First-principles data

In3Al3SeSTe4 (Cm, No. 8)
functional: DFT (r2SCAN)
computed bandgap: 1.6 eV

BeZnGe2As4 (I-42m, No. 121)
functional: HISS
computed bandgap: 0.8 eV

Y2Pd6B(0001) surface (R-3m, No. 166), 13.9 Å film
functional: HSE12s
computed bandgap: 0.0 eV

MgHg2Te3(1 0 0) surface (Imm2, No. 44), 9.2 Å film
functional: HSEsol
computed bandgap: 1.8 eV